* SnN2 (space group Pa-3): HSE06 theoretical E_g (direct) 2.61 eV, theoretical band gap with SOC 2.35 eV
* Zn4Be6Ge3Si7N20 (space group Pm): HSE06 theoretical E_g (direct) 4.70 eV, D_calc 4.50 g/cm3, E_hull (compound itself excluded from the hull) 50 meV per atom
* Ga4Al2O7 (space group Cmc2_1): HSE06 theoretical E_g (direct) 4.17 eV, theoretical band gap with SOC 4.17 eV, D_calc 4.06 g/cm3, E_hull (compound itself excluded from the hull) 33 meV per atom
* ordered MgTe0.25S0.75 (space group Pmn2_1): HSE06 theoretical E_g (direct) 3.86 eV, theoretical band gap with SOC 3.68 eV